First-principles data

[DFT (r2SCAN)] Ba3Au2Ge4 (C2/m): shear modulus = 29.8 GPa, E = 75.1 GPa, Poisson's ratio = 0.26, density = 7.16 g/cc, bulk modulus of elasticity = 51.3 GPa, universal anisotropic index = 0.13